Computed values

| compound | space group | case | functional | result |
|---|---|---|---|---|
| NdNiGe2 | Cmcm | - | r²SCAN | E_f -0.8 eV atom⁻¹ |
| MoN2Sc | R-3m | - | r²SCAN | E_f -1.3 eV atom⁻¹ |
| BFeMn | C2/m | - | r²SCAN | modulus of rigidity 135 GPa; E-modulus 324 GPa |
| O8Pb2Ti3 | C2/m | - | G₀W₀@r2SCAN (with r2SCAN's spin-orbit coupling added) | theoretical direct QP gap (G₀W₀+SOC) 3.35 eV; theoretical difference between the direct and fundamental band gaps (G0W0+SOC) 0.21 eV |
| Se4TeY5 | R-3m | - | r2SCAN+rVV10 | modulus of rigidity 35 GPa; E-modulus 91 GPa |
| FeTa24W7 | Fmmm | dilute solid solution of iron | r²SCAN | impurity solution enthalpy 0.34 eV; dopant solution energy at the solubility limit 0.53 eV; change in supercell volume induced by a single dopant atom -4.7 Å3; vacancy–solute binding energy E_b 0.37 eV |
| SrSn2O3 | Pcca | - | r²SCAN | E_f -2.0 eV atom⁻¹ |
| Al5Sb3Te3 | Cm | - | r²SCAN | ε_elec from r2SCAN 8.90 |